Calculated properties

Calculations on TaN (P-6m2) (WC-type structure, in tension along [0001], other stresses relaxed) with r2SCAN meta-GGA yield a lateral strain in the [2-1-10] direction at 1% elongation of -0.2 %, a lateral strain in the [2-1-10] direction at 2.5% elongation of -0.4 %, a lateral strain in the [2-1-10] direction at 5% elongation of -0.7 %, a lateral strain in the [2-1-10] direction at 7.5% elongation of -1.0 %, a lateral strain in the [2-1-10] direction at 10% elongation of -1.3 % and a lateral strain in the [2-1-10] direction at 12.5% elongation of -1.5 %. Calculations on RuAl (Pm-3m) (stretched along [111], otherwise unconstrained) with r2SCAN meta-GGA (remark: run without spin, though a magnetic state lies lower at the highest stress; past the first instability in r2SCAN) yield a lateral strain in the [1-10] direction at 15% elongation of -3.6 %, a lateral strain in the [1-10] direction at 17.5% elongation of -4.2 %, a lateral strain in the [1-10] direction at 20% elongation of -4.9 %, a lateral strain in the [1-10] direction at 22.5% elongation of -5.5 %, a lateral strain in the [1-10] direction at 25% elongation of -6.0 % and a lateral strain in the [1-10] direction at 27.5% elongation of -6.6 %. Calculations on an ordered alloy formed by replacing 1 out of every 2 Ga atoms with Sc in GaN (P6_3mc) (hexagonal wurtzite, P3m1-symmetric GaScN2 cell with no net charge, containing pure Sc (0001) atomic layers, stretched along [0001], free of lateral and shear stress) with r2SCAN meta-GGA yield a lateral strain in the [2-1-10] direction at 1% elongation of -0.3 %, a lateral strain in the [2-1-10] direction at 2.5% elongation of -0.7 %, a lateral strain in the [2-1-10] direction at 5% elongation of -1.4 %, a lateral strain in the [2-1-10] direction at 7.5% elongation of -2.0 %, a lateral strain in the [2-1-10] direction at 10% elongation of -2.4 % and a lateral strain in the [2-1-10] direction at 12.5% elongation of -2.8 %. With r2SCAN meta-GGA, we obtain for Cu (Fm-3m) (relaxed [111] tensile loading at a fixed hydrostatic pressure of 4 GPa, with the pressurized crystal as the stress and strain reference) a lateral strain in the [1-10] direction at 1% elongation of -0.3 %, a lateral strain in the [1-10] direction at 2.5% elongation of -0.6 %, a lateral strain in the [1-10] direction at 5% elongation of -1.1 %, a lateral strain in the [1-10] direction at 7.5% elongation of -1.5 % and a lateral strain in the [1-10] direction at 10% elongation of -1.9 %. With r2SCAN meta-GGA, we obtain for C (Fd-3m) (under uniaxial compression along [110], all other stress components relaxed) an ε_trans along [001] at ε_axial = −22.8% of 2.6 %, an ε_trans along [001] at ε_axial = −24% of 2.5 %, an ε_trans along [001] at ε_axial = −24.5% of 2.6 %, an ε_trans along [001] at ε_axial = −25% of 2.5 % and an ε_trans along [001] at ε_axial = −26% of 3.0 %. With r2SCAN meta-GGA, we obtain for AlN (P6_3mc) (wurtzite, [2-1-10] tension under constant 2 GPa hydrostatic tensile stress, other stress components relaxed, stress and strain relative to the hydrostatic state) a lateral strain ε_lat normal to the plane containing the load axis and [0001] at 1% longitudinal tensile strain of -0.3 %, a lateral strain ε_lat normal to the plane containing the load axis and [0001] at 2.5% longitudinal tensile strain of -0.7 %, a lateral strain ε_lat normal to the plane containing the load axis and [0001] at 5% longitudinal tensile strain of -1.5 %, a lateral strain ε_lat normal to the plane containing the load axis and [0001] at 7.5% longitudinal tensile strain of -2.3 %, a lateral strain ε_lat normal to the plane containing the load axis and [0001] at 10% longitudinal tensile strain of -3.1 % and a lateral strain ε_lat normal to the plane containing the load axis and [0001] at 12.5% longitudinal tensile strain of -4.0 %. With r2SCAN meta-GGA, we obtain for Al2O3 (R-3c) (corundum lattice, stretched along [0001] with full lateral and shear relaxation) a lateral strain ε_lat normal to the plane containing the load axis and [2-1-10] at 1% longitudinal tensile strain of -0.2 %, a lateral strain ε_lat normal to the plane containing the load axis and [2-1-10] at 2.5% longitudinal tensile strain of -0.4 %, a lateral strain ε_lat normal to the plane containing the load axis and [2-1-10] at 5% longitudinal tensile strain of -0.8 %, a lateral strain ε_lat normal to the plane containing the load axis and [2-1-10] at 7.5% longitudinal tensile strain of -1.1 %, a lateral strain ε_lat normal to the plane containing the load axis and [2-1-10] at 10% longitudinal tensile strain of -1.3 % and a lateral strain ε_lat normal to the plane containing the load axis and [2-1-10] at 12.5% longitudinal tensile strain of -1.6 %. Calculations on TiN (Fm-3m) ([111] tensile test under a steady hydrostatic tensile preload of 2 GPa, otherwise free to deform, stress and strain zeroed after preloading) with r2SCAN meta-GGA (remark: past the first instability in r2SCAN) yield a lateral strain ε_lat normal to the plane containing the load axis and [1-10] at 15% longitudinal tensile strain of -2.6 %, a lateral strain ε_lat normal to the plane containing the load axis and [1-10] at 17.5% longitudinal tensile strain of -2.8 %, a lateral strain ε_lat normal to the plane containing the load axis and [1-10] at 20% longitudinal tensile strain of -3.0 %, a lateral strain ε_lat normal to the plane containing the load axis and [1-10] at 22.5% longitudinal tensile strain of -3.2 %, a lateral strain ε_lat normal to the plane containing the load axis and [1-10] at 25% longitudinal tensile strain of -3.3 % and a lateral strain ε_lat normal to the plane containing the load axis and [1-10] at 27.5% longitudinal tensile strain of -3.4 %.